First-principles data

rhombohedral Pt2Co3Cu3 intermetallic [No. 166], 1/1 superlattice / r2SCAN-L (remark: doubtful: it includes the strain energy of another functional's geometry) / formation enthalpy: 0.0 eV atom⁻¹
tetragonal Sr2HgSn intermetallic [No. 123] / DFT-PBEsol / average volume per atom: 31 Å^3/atom
hexagonal hafnium ditelluride (HfTe2) [No. 186] / optB86b-vdW / electronic density of states near the Fermi level (within about 0.4 eV): 0.307 states/eV per atom
rhombohedral WPd2Cd intermetallic [No. 166] / DFT-r2SCAN / average volume per atom: 16 Å^3/atom
Mn2Ga2Se5, sheet, two layers, parallel, Se over Se / BEEF-vdW (remark: doubtful) / DOS spin polarization near EF: 14.16 %
tetragonal SrZn2Bi2 intermetallic [No. 139] / PET-OMat-S (machine-learned potential) / formation enthalpy: -0.3 eV atom⁻¹
hexagonal C2GaGeMn2Zr2 [No. 187], 1/1 superlattice / DFT-PBEsol / magnetic moment per atom: 0.3 μB/atom
monoclinic K2AlInSb2 (potassium aluminum indium antimonide) [No. 8], 3/3 superlattice / PET-OMAD-S (machine-learned potential) / average volume per atom: 34 Å^3/atom